r2SCAN ΔSCF run on amorphous HfO2 between TiN(001) electrodes with 5.2 more O per nm², N atom (bonded to 5 Ti at 2.04 to 2.17 Å; in the electrode's outer plane) in a stack (remark: atoms' shifts narrowly missed their lab check; one small model of the interface; the stack has a lower, rebuilt form) finished: core-level N 1s binding energy (from the Fermi level, calibrated to one measured line) = 396.38 eV, core-level N 1s binding-energy shift (relative to the mean line inside the electrode) = -0.91 eV
ωB97X-D3(BJ) run on gaseous Os(OH)2⁻, quartet, anion of: dihydroxoosmium finished: Os-O distance (center to ligand) = 1.971 Å, O-Os-O angle = 178 degrees